DFT results

Compound & Case & Method & Remark & Result \\
\hline
4H-SiC(0001) with an overlayer of Al₂O₃ & O vacancy (charge +2; 2.9 Å into the amorphous Al2O3 from the interface at the Si face (0001) of 4H-SiC; nearest its centre are Al at 2.2 Å, O at 2.3 Å and Al at 2.4 Å) in a stack & PBEsol on HSE06 geometries & atoms' shifts narrowly missed their lab check; one small model of the interface; includes a wider rearrangement of the stack; atoms move off their sites & initial-state Al 2p binding-energy shift caused by the defect (one atom 2.2 Å from the defect's centre) 0.18 eV; initial-state O 1s binding-energy shift caused by the defect (one atom 2.3 Å from the defect's centre) -0.17 eV; initial-state Al 2p binding-energy shift caused by the defect (one atom 2.4 Å from the defect's centre) 0.10 eV; initial-state O 1s binding-energy shift caused by the defect (one atom 2.4 Å from the defect's centre) 0.72 eV; initial-state O 1s binding-energy shift caused by the defect (one atom 2.5 Å from the defect's centre) 0.49 eV; initial-state O 1s binding-energy shift caused by the defect (one atom 2.6 Å from the defect's centre) -0.53 eV \\
Y_i in amorphous Ta₇₅Si₂₅ & relaxed from the largest voids, mean over sites & r2SCAN & not checked against measurements; a learned potential made the glass & solution energy (against bulk Y) 3.08 eV \\
a single Sb adatom at an A step (with a square microfacet) of Rh(111) & - & transition-state theory on r2SCAN+rVV10 with PBEsol's prefactor & this method missed its lab check on barriers; the slab's magnetism may be an artefact & rate per path of descending the step by a hop (25 °C) 460 s⁻¹; rate per path of descending the step by a hop (100 °C) 39000 s⁻¹; rate per path of descending the step by a hop (250 °C) 6.3e+06 s⁻¹; rate per path of descending the step by a hop (400 °C) 1e+08 s⁻¹ \\
OH adsorbed on β-Si3N4(0001) with 6.0 Si-H and 6.0 NH per nm² & coverage 0.67 per nm², reacted: its O on 1 Si, H came loose from the slab, and in the surface 1 Si-H bond opened & r2SCAN+rVV10 & not checked against measurements; other products may be lower & reactive adsorption energy from the gas (negative if exothermic) -1.84 eV \\
a 3-atom Re cluster on bare NiAl(110) & unreacted with the surface & r2SCAN+rVV10 & this method missed its lab check & energy of the heaped or upright form less the flat-lying form 1.68 eV \\
Se-doped monoclinic HfO₂ (P21/c) with Se on 6.25% of anion sites & stress-free, Hf32O60Se4 cell & r2SCAN+rVV10 & not checked against measurements & mean optical permittivity 5.07 \\
amorphous In-Ga oxide (In:Ga = 1:1) & Ga atom (neighbours O at 1.83, 1.83 and 1.86 Å; H at 1.56 Å; nearest metal Ga at 3.13 Å; 1.56 Å from the defect) at an O vacancy holding one H (charge +1; as H on metal; the missing O was bonded to 2 In and 2 Ga; nearest metals Ga at 1.6 Å, In at 2.2 Å, In at 2.3 Å, Ga at 2.6 Å and Ga at 3.6 Å) & r2SCAN & not checked against measurements; a learned potential made the glass; without the cell's charged background, about 0.2 eV higher per unit of positive charge; with the core hole its sign may differ & initial-state Ga 1s binding-energy shift (relative to its element's mean in the defect-free film) 0.21 eV; initial-state Ga 1s binding-energy shift (relative to the same atom without the defect) 0.31 eV \\
Si_W+V_Se defect complex in free-standing 2H-WSe₂ single layer & - & r2SCAN+rVV10 & such values missed their lab check & transition level above valence band (+1/0) 0.08 eV; transition level below conduction band (+1/0) 1.63 eV; transition level relative to the vacuum level (+1/0) -5.27 eV; transition level above valence band (0/-1) 1.01 eV; transition level below conduction band (0/-1) 0.69 eV; transition level relative to the vacuum level (0/-1) -4.33 eV \\